Computed values

PBEsol gives amorphous-phase Co₅₀Ta₅₀ (melt-quenched, begun with parallel moments) (remark: a learned potential made the glass) a shortest d(Co–Co) of 2.21 angstrom, a closest Co···Ta contact of 2.22 angstrom and a shortest d(Ta–Ta) of 2.61 angstrom.